DFT results

Crystal  Symmetry  expt.  Method  Result
Na2Pb3USe6  C2/m  -  r2SCAN+rVV10  ΔE_f -1.09 eV/atom
Gd₃Sb₅O₁₂  I4̄3m, No. 217  -  DFT-HSE06  calculated bandgap 4.24 eV
V₅Mn₄Co  P4/mmm, No. 123  -  r2SCAN + spin-orbit coupling  total spin magnetisation (μ₀M_spin) 0.10 T
Zr₈C₂O  C2/m, No. 12  -  DFT-r2SCAN  density 6.40 g/cc
C₁₄H₁₉N₂O₂  Cc, No. 9  -  r2SCAN+rVV10  fully spin-polarised energy range at the top of the valence band 0.87 eV; onset of opposite-spin states above the bottom of the conduction band 1.14 eV
RbP₇  Pbcm, No. 57  -  r2SCAN+rVV10  number of electrons in occupied 4p states per Rb atom 6.0; DOS-weighted average of E − E_VBM over occupied Rb 4p states -11.48 eV; number of electrons in occupied 3p states per P atom 3.4; DOS-weighted average of E − E_VBM over occupied P 3p states -4.00 eV
VMoPt₆  C2/m, No. 12  -  DFT-r2SCAN  calculated bandgap 0.00 eV
durangite (NaAl(AsO₄)F)  -  -  DFT-r2SCAN  stiffness matrix element C46 15.0 GPa
Y-114  Cmc2₁, No. 36  BaYCo4O7 (orthorhombic Pbn2_1, Pna21): ordered moment = 3.29 μB (for Co, 2 K, Co in triangular layers, neutron diffraction)  DFT-HSE06  largest magnitude of the magnetisation integrated over one Co-centred atomic sphere 2.86 μ_B; largest magnitude of the magnetisation integrated over one O-centred atomic sphere 0.14 μ_B
SrPdO₂  Cmcm, No. 63  -  DFT-r2SCAN  hole effective mass along the c axis 0.42 m₀
C₁₀H₅Cl₄NS₂  P2₁, No. 4  -  r2SCAN+rVV10  average partial charge on carbon by Bader partitioning 0.09 e; average partial charge on hydrogen by Bader partitioning 0.09 e; average partial charge on nitrogen by Bader partitioning -1.23 e; average partial charge on sulfur by Bader partitioning 0.32 e; average partial charge on chlorine by Bader partitioning -0.18 e
VNi7  Fm-3m  -  DFT-r2SCAN  net magnetization 0.32 T; degree of spin polarisation at the Fermi energy -81 %
Fe14NiRh  Cmmm  -  DFT-r2SCAN  net magnetization 2.44 T; degree of spin polarisation at the Fermi energy -49 %
La₂RuIr₃Si₄  P4̄m2, No. 115  -  DFT-r2SCAN  CIELAB lightness L* 70; CIELAB red-green coordinate a* 1; color parameter b* 0.00; CIE 1976 a,b chroma 1
CaMgSn2Se4  P2/m  -  r2SCAN+rVV10  calculated bandgap 0.58 eV
NiCr₃(PO₄)₆  P1, No. 1  -  r2SCAN+U  average partial charge on nickel by Bader partitioning 1.65 e; average partial charge on chromium by Bader partitioning 2.26 e; average partial charge on phosphorus by Bader partitioning 3.90 e; average partial charge on oxygen by Bader partitioning -1.33 e